| Formula | Case | Functional | Remark | Shift of the vacuum level by the adsorbate (relative to the adsorbate-free surface) [eV] |
|---|---|---|---|---|
| amorphous SiO2 with 4.1 OH groups/nm² | reacted NF3 (split into FNO (with O from the slab, with no bond to the surface) and 2 × F (on Si)), areal coverage of 0.69 per square nanometer | r2SCAN on r2SCAN+rVV10 geometries | one small patch, and a learned potential made the glass; the surface is metastable, as it has a lower form; other products may be lower | -0.13 |